DFT results

When HgCdPCl (No. 25) (+2.4% biaxial strain in the (010) plane) is calculated with PBE+D3(BJ), the average electron effective mass is 0.17 m_e. When AsB3O6 (No. 5) (+3% uniaxial strain along [001]) is calculated with GLLB-SC (remark: doubtful), the harmonic average of the effective mass of holes over crystal directions is 3.602 m_e. We ran PBE on ordered Hf0.75Zr0.25N (No. 166) (+3% biaxial strain in the (10-10) plane) and found that its mean atomic volume is 12 A^3/atom. We ran HSE06@PBE on In2O3 (indium sesquioxide) (No. 12) and found that its theoretical band-gap energy is 2.2 eV. As measured, In2O3 (bixbyite, Ia-3) has a band gap of 2.9 eV (direct). We ran LDA on Hf6C5 (No. 12) (+0.8% biaxial strain in the (001) plane) and found that its average DOS within approximately ±0.4 eV of the Fermi level is 0.231 states/eV per atom, its total energy per atom referenced to zero strain is 2.606 meV atom⁻¹ and its mean biaxial stress (tension positive) is 3.836 GPa. We ran SevenNet-l3i5 (machine-learned potential) on Ni3PtSiGe3 (No. 6) and found that its E_form is -0.4 eV per atom. We ran PBEsol on InGaP2 (Cm) and found that its theoretical band-gap energy is 0.9 eV. Measurements on InGaP2 (phase not stated) find a band gap of 1.86 eV (lattice-matched to GaAs; varies with ordering). We ran r2SCAN on HfZrO4 (Pc) and found that its theoretical minimum direct band gap is 4.393 eV.